Simulation summary

With rev-vdW-DF2, we obtain for the reaction H2O* → OH* + H* on Rh(111) precovered with 1.9 (EtCp) per nm² (1.57 nm² cell) (remark: not checked against measurements) a reaction energy with each species adsorbed separately of -0.07 eV.

Calculations on the reaction CHCHCCHCH* → CHCHCCHC* + H* on Al-terminated NiAl(100) with RPBE//rev-vdW-DF2 (remark: not checked against measurements) yield a reaction energy with each species adsorbed separately of 1.02 eV.

Calculations on O-site-doped InGaZnO4 (R3m, I/(I + O) = 1.56 at.%, N_I = 7.7×10²⁰ cm⁻³) (crystal with Ga and Zn in separate layers, periodic array of neutral dopants, site beside 1 Ga and 3 Zn, at the undoped r2SCAN lattice, no spin-orbit coupling) with TASK on r2SCAN geometries (remark: not checked against measurements) yield an ε_F − ε_c of 0.945 eV.

With rev-vdW-DF2, we obtain for the reaction SiHCH3* → CH3* + SiH* on Ni/Si-terminated NiSi(010) (axes b < a < c) a C-Si separation at the saddle point for the dissociating bond of 2.11 angstrom, an abs(ν_imag) at the TS, rigid slab of 126 cm-1, a q_Bader(ads) at the TS of -0.07 e and a change in forward activation energy on including zero-point energy of -0.04 eV.

With r2SCAN meta-GGA, we obtain for a Zn atom (bonded to 4 O; 2.25 Å from the defect) at an O vacancy with one H 3.4 Å away (charge -1; as H on metal; the missing O was bonded to 2 In, 1 Ga and 1 Zn; the metals nearest to the vacant site are In at 1.9 Å, In at 1.9 Å, In at 2.5 Å, Zn at 2.5 Å and Ga at 3.3 Å) in amorphous mixed oxide of indium, gallium and zinc in the atomic proportions 3:1:1 (remark: not checked against measurements; a learned potential made the glass; metals trap two of the electrons, and in HSE06 such forms are almost never as stable as charge +1; without the cell's charged background, about 0.2 eV higher per unit of positive charge; with the core hole its sign may differ) a Zn 1s XPS binding energy shift (initial-state approximation) referenced to the mean of all Zn sites in the defect-free film of -0.39 eV and an initial-state Zn 1s core-level binding energy shift relative to the same atom in the defect-free structure of 0.11 eV.

Calculations on the V-on-Si substitutional center near the interface of SiO2 with the polar basal planes of 4H-SiC (1.3 Å into the 4H-SiC from interface 2, the C face, (000-1), of 4H-SiC against SiO2, at a site bonded to 4 C) with r2SCAN meta-GGA (remark: one site in one model; includes a wider rearrangement of the stack; not converged with the cell's size) yield an effective Hubbard correlation energy U of the defect at charge -1 of 0.66 eV and an effective Hubbard correlation energy U of the defect at charge -2 of 0.48 eV.

With ωB97M-V//ωB97X-D3(BJ), we obtain for the exchange reaction SnH2(CH3)2(g) + BH3(g) → SnH3(CH3)(g) + BH2CH3(g) an Eckart tunneling coefficient of the highest-lying transition state at 100 °C of 1.1, an Eckart tunneling coefficient of the highest-lying transition state at 200 °C of 1, an Eckart tunneling coefficient of the highest-lying transition state at 300 °C of 1 and an Eckart tunneling coefficient of the highest-lying transition state at 400 °C of 1.

With DFT (PBEsol), we obtain for the band of the wag of NH2 bonded to Mo (mixed with the torsion of NH2 bonded to Mo; one mode per cell) at the reacting site after the step N-MoF5* + NH3 → N-MoF4(NH2)* + HF (earlier: MoF6 binds at N-H and loses F as HF; one surface proton had also moved) on (0001) surface of β-Si3N4 bearing 6.0 NH2 and 6.0 NH per square nanometer (1.5 nm² cell) (remark: not checked against measurements; the product may have lower forms) a per-cell infrared absorption intensity for light polarized normal to the surface of 0.2 km/mol.

With r2SCAN on r2SCAN+rVV10 geometries, we obtain for a Pca2_1 ZrO2 (101) slab in vacuum (8 cation layers) (polar axis c, with 1 × (O added as a peroxide) on each face per 37 Å² cell) (remark: not checked against measurements) an energy of the parent bulk crystal relative to the bulk monoclinic (P21/c) phase of 50.0 meV per cation.

With HSE06 hybrid DFT, we obtain for an As vacancy near the interface of In0.5Ga0.5As strained in-plane to the InP(001) lattice (9.6 Å into the In0.5Ga0.5As from interface 2, at a site bonded to 2 Ga + 2 In) (remark: one site in one model; one charge is only metastable; this method missed its lab check; includes rebonding) an E_T,vert(+2→+1) − E_V(In0.5Ga0.5As) of 0.13 eV, a reorganisation energy released in charge state +1 after vertical charge transition from +2 of 0.69 eV and a ΔQ (+2/+1) of 8.1 amu^½ Å.

Calculations on the AbA–BcB stacking of bilayer WSSe with its S-W-Se sheets in S-to-S contact (at -4% biaxial strain, sites lettered from the bottom, anions in capitals) with r2SCAN+rVV10 (remark: not checked against measurements) yield a valence-band maximum (VBM) at Γ vs. vacuum above the slab of -5.074 eV, a proportion of the valence-band-edge state localised in layer 1 from the bottom of 48 %, a proportion of the valence-band-edge state localised in layer 2 from the bottom of 52 %, a conduction band edge at a fraction 0.53 of the path from Γ to K with respect to the vacuum level above the slab of -3.550 eV, a layer 1 character of the conduction-band minimum (bottom layer = 1) of 58 % and a layer 2 character of the conduction-band minimum (bottom layer = 1) of 42 %.

Calculations on S-doped SnO2 (P42/mnm, 1.04% of O sites substituted, 5.7×10²⁰ cm⁻³) (periodic array of neutral dopants, at the undoped r2SCAN lattice, site symmetry m, no spin-orbit coupling) with r2SCAN meta-GGA (remark: not checked against measurements; another form is close in energy, and other methods may prefer it; other states lie between the host-like edges) yield a computed lowest unoccupied minus highest occupied band energy in the doped supercell over the k-point set of 1.484 eV.

Calculations on the band of the bend of SH bonded to Hf and Zn (the highest in wavenumber of 4 such; one mode per cell) at the reacting site after the step S-H* + HfCl4 → S-HfCl3* + HCl on zinc-blende ZnS(110), with one H2S for each top Zn, a third of them split into SH and H (1.2 nm² cell) with rev-vdW-DF2 (remark: the product may have lower forms) yield a wave number (harmonic) of 638 cm-1.

With r2SCAN meta-GGA, we obtain for Ru replacing Zn (RuZn) in cubic Zn4SeS3 (space group P-43m, #215) (an ordered alloy) (remark: the spin is unsure) an unpaired electron count at charge +2 of 0.0, an unpaired electron count at charge +1 of 1, an unpaired electron count at charge -1 of 3, a m_loc(Ru), q = +1, PAW-sphere projection of 0.68 Bohr magnetons and a m_loc(Ru), q = -1, PAW-sphere projection of 2.23 Bohr magnetons.

With r2SCAN meta-GGA, we obtain for layered hexagonal (held flat) AlN with Hf on 6.25% of the cation sites and compensating vacancies on 2.08% of the cation sites (clamped to the wurtzite phase's (0001) plane at -1% biaxial strain, one quasi-random Al44Hf3N48 cell) (remark: not checked against measurements) a relative energy with respect to the wurtzite film of 427.7 meV per formula unit.

With r2SCAN+rVV10, we obtain for the etch step PF3(g) → F (on 1 Si) + PF2 (on 1 Ge) (PF3 breaking its P-F bond) on bare Si0.5Ge0.5(100) in the p(2×2) buckled-dimer reconstruction (1.22 nm² cell) (remark: one random arrangement of the alloy; so low a frequency is only rough) a transition-state imaginary frequency ν‡ (lower limit) of 134 cm-1.

Calculations on the C–vacancy complex (CAs–VAs) in cubic aluminium arsenide (charge +2, atom: As with 4 Al at 2.39 to 2.50 Å, 4.1 Å from the defect) with HSE06 ΔSCF on r2SCAN geometries (remark: such values missed their lab check; one k-point can split like atoms by about 0.3 eV) yield an As 3d XPS chemical shift relative to the defect-free host of 0.78 eV.

With PBEsol ΔSCF on r2SCAN+rVV10 geometries, we obtain for a Cl atom (bonded to Ta, and to 2 Mo of the surface; one of 2 alike) of intact adsorbed TaCl5 on bare Mo(110) (coverage 0.89 per nm²) (remark: not checked against measurements; at best metastable, as a reacted form is lower) a ΔE_B(Cl 2p3/2) + Φ(adsorbate-free surface), relative to the average over 5 Cl bonded to Ta in gaseous TaCl5 of -2.00 eV.

Calculations on an ordered monolayer of the phosphonic acid C6H2F5O3P (R-PO(OH)2 → RPO3H* + H*, R = pentafluorophenyl, H* on a surface anion) on unmodified AlN (10-10) surface with BEEF-vdW on rev-vdW-DF2 geometries (remark: not checked against measurements; a small difference, which magnifies errors; at one density or more, protons moved, so the layer isn't quite the equation's product; at one density or more, the molecules pull a cation off the surface, and may etch it) yield a reaction energy ΔE_r per molecule inserted into the monolayer (from 3.24 to 4.32 molecules/nm², negative if downhill) of -1.3 eV.

With CCSD(T) with measured sublimation enthalpies, we obtain for the reaction Pt(MeCp)(CH3)3(g) + 3/4 HCHO(g) → Pt(s) + cyclo[C(CH2)CHCHCHCH](g) + 3/2 C2H2(g) + 3/4 CO(g) + 17/4 H2(g) a reaction enthalpy at 298 K of 3.87 eV.

With r2SCAN meta-GGA, we obtain for an O atom (bonded to 3 Ga; 3.14 Å from the defect) at an O vacancy (charge +2; the missing O was bonded to 1 In and 2 Ga; nearest metals Ga at 2.5 Å, In at 2.7 Å, In at 3.4 Å, Ga at 3.6 Å and Ga at 3.7 Å) in amorphous In-Ga oxide (In:Ga = 1:5) (remark: such values missed their lab check; a learned potential made the glass; includes a lasting rearrangement of the glass) a ¹⁷O quadrupole coupling constant (C_Q) of 6.25 MHz and an asymmetry parameter η of the electric field gradient tensor of 0.14.

With ωB97M-V/SMD//B3LYP-D4, we obtain for Ge–N bond scission in GeF3-NH2 (oxidized Ge nitride surface cluster) by aqueous HF in the presence of H3O⁺ (3 further explicit waters, etchant at 1 mol/L, its parts already together, an alternative to the lowest path found, associative path) (remark: this method missed its lab check; rough, as a constrained structure stands in for a saddle) a ΔG‡ at 25 °C (maximum rise in G from the reactants or any prior minimum) of 97.2 kJ/mol.

Calculations on a Si dangling bond (backed by three Si) near the interface of HfO2 on Si(001) (0.7 Å into the Si from interface 2, the lower (001) face of Si against HfO2, total charge 0, reaction: Si-H + HF → Si-F + H2) with HISS + transition-state theory with a kT/h prefactor (remark: one path at one site in one model; not checked against measurements) yield a log10 k_f (k_f in s⁻¹, ZPE-corrected) at 125 °C of -7.0, a log10 k_f (k_f in s⁻¹, ZPE-corrected) at 400 °C of 1.4, a log10 k_−1 (k_−1 in s⁻¹, reverse step, ZPE-corrected) at 125 °C of -18.3 and a log10 k_−1 (k_−1 in s⁻¹, reverse step, ZPE-corrected) at 400 °C of -5.3.

With HSE06 on r2SCAN geometries, we obtain for a Ga atom (bonded to 5 O at 1.85 to 2.10 Å) (the lower in coupling of 2 such) in a-Ga2O3 (defect-free, quenched sample 7) (remark: such values missed their lab check; a learned potential made the glass) a NQCC C_Q for Ga-71 of -16.6 MHz.